Computed values

Compound  Symmetry  Functional  Remark  E_f [eV/atom]
ordered Sr0.25Ca0.75Au2Al  Imm2, no. 44  DFT-r2SCAN  -  -0.70
PdAu3Cu2In3  P-62m  BLYP  doubtful: it includes the strain energy of another functional's geometry  0.02
Hf5ZrSn2Ge  Amm2, no. 38  DFT-PBEsol  -  -0.54
B19 TiPd  Pmma, no. 51  DFT-PBEsol  -  -0.57